NbCo₃NiAg [R3m] by LDA -> net spin moment 0.39 μ_B/atom
Ru2IrCo3Ni2 [Pmmm] by PET-OMat-S (machine-learned potential) -> V/N 12.1 Å^3/atom
V₂AlN [P6₃/mmc], lattice fixed to that of Ti₂AlN by HSE06 -> calculated bandgap 0.00 eV
Ge₄SiC₅ [Cm], ε_[010] = +0.5%, uniaxial by GFN1-xTB (tight binding) -> D(E) averaged from about 0.2 eV below to about 0.2 eV above E_F 0.111 states/eV per atom
CdMnGe [P4/nmm] by MACE-MPA-0 (machine-learned potential) -> bulk modulus K 61 GPa
Sc₄Ag₂AuAl [R-3m] by LDA -> E_form -0.51 eV per atom
MoWIr₆Ge₈ [R3], under 8 GPa pressure by r²SCAN -> V/N 14.7 Å^3/atom
Mn₂CuF₆ [P4₂/mnm] by PBE+U -> V/N 13.0 Å^3/atom